Simulation summary

crystal  space group  system  method  remark  result
In3Ga2P4Sb  P1  neutral Ga-on-In antisite (site 1 of 3), 40-atom cell  HSE  -  calculated max. energy gap near EF 1.017 eV; calculated E_LUMO − E_HOMO 1.017 eV
Ti4GaC3 MAX phase  -  -  r²SCAN  -  mean density of states in a window of roughly ±0.4 eV centred on EF 0.244 states/eV per atom
Ba2Au3Zn4Al  P-4m2  neutral Zn vacancy (site 2 of 3), 40-atom cell  optB88-vdW  -  mean density of states in a window of roughly ±0.4 eV centred on EF 0.496 states/eV per atom
(010) LiO3 surface  #44  5.0 Å thick film  r²SCAN  -  γ_surf 0.50 J m-2
Mg3Y2Lu2Co2  #10  -  HSE  -  mean density of states in a window of roughly ±0.4 eV centred on EF 0.542 states/eV per atom; E_mix (ref. Mg3Y4Co2 and Mg3Lu4Co2, both P2/m) 4.515 meV per atom
Ga3AlP4  P-1  neutral Ga vacancy (site 3 of 3), 32-atom cell  PBEsol+D3(BJ)  doubtful: the moment doesn't fit the electron count, so bands are partly filled on this k-mesh  net magnetic moment of the simulation cell (spin only) 0.566 μB; maximum spin magnetic moment on a single atom 0.066 μB
(11-20) Ga3N2P surface  #156  5.1 Å thick film  DFT-LDA  doubtful: it includes the strain energy of another functional's geometry  γ_surf 1.14 J m-2
(001) SnS surface  #129  23.0 Å thick film  optB86b-vdW  doubtful: it includes the strain energy of another functional's geometry  γ_surf 0.29 J m-2
NbS  #164  vanadium substituting for Nb, 1 of 18 replaced  HSE  -  substitutional energy 0.35 eV
ordered SnMoS3.5Te0.5  #8  Se_S (site 4 of 5), 1 of 28 replaced  r2SCAN+SOC  -  mean density of states in a window of roughly ±0.4 eV centred on EF 0.383 states/eV per atom
Zr2Ti2N3  #12  -  GGA-PBEsol  -  ΔHf -1.76 eV atom⁻¹
1T-VS2  #164  -  r2SCAN+D3(BJ)  -  mean density of states in a window of roughly ±0.4 eV centred on EF 0.527 states/eV per atom; DOS spin polarization near EF 69.59 %; maximum spin magnetic moment on a single atom 1.093 μB
Cu3Au-type VIr3  -  Zr_V, Zr doping level: 25%  PBEsol+DMFT  -  largest persistent d-electron local moment in the paramagnet 0.093 μB; largest instantaneous d-electron local moment 1.818 μB
KMnTe2  I-4m2  (100) surface, 6.4 Å film  vdW-DF-C09  doubtful  DOS spin polarization near EF 36.58 %
(100) SrInP surface  #62  7.4 Å thick film  r²SCAN  -  average nearest-neighbour interatomic distance 2.633 Å; geometric slab thickness excluding atomic radii 5.781 Å; shortest interatomic distance 2.420 Å
CuSe  #63  I_Se (4-fold site), 1 of 18 replaced  HSE12s  -  mean density of states in a window of roughly ±0.4 eV centred on EF 0.282 states/eV per atom
LaNiSiN  #129  O_N, 1 of 8 replaced  HSE  -  mean density of states in a window of roughly ±0.4 eV centred on EF 0.344 states/eV per atom
HfTa2Si2  #127  -  DFT-LDA  -  mean density of states in a window of roughly ±0.4 eV centred on EF 0.300 states/eV per atom
HfTi5N4  P-1  O substituting for N (next to 1 Hf and 5 Ti), 1 in 12  r²SCAN  -  substitutional energy -1.21 eV
(010) CaLaCuTe3 surface  #11  8.6 Å thick film  HSE  -  calculated E_gap 2.05 eV
huntite-type TmAl3B4O12  -  neutral v_B (site 1 of 2), 40-atom simulation cell  GGA-PBEsol  -  net magnetic moment of the simulation cell (spin only) 7 μB; maximum spin magnetic moment on a single atom 1.831 μB
InGaZnO4  R3m  W substituting for In, 1 in 4  GGA-PBEsol  doubtful: the moment doesn't fit the electron count, so bands are partly filled on this k-mesh  net magnetic moment of the simulation cell (spin only) 2.312 μB; maximum spin magnetic moment on a single atom 1.166 μB
VNi2Si3  #115  -  r²SCAN  -  C33 272.9 GPa; C44 71.06 GPa; Voigt-Reuss-Hill Poisson ratio ν_VRH 0.311
(001) Ti3MoPt surface  #63  6.6 Å thick film  r2SCAN+SOC  -  mean density of states in a window of roughly ±0.2 eV centred on EF 0.856 states/eV per atom